Q: What does LDA give for HfTiI₅Br (No. 38) (2 + 2 superlattice)?
A: The D(E) averaged from about 0.4 eV below to about 0.4 eV above EF is 0.559 states/eV per atom.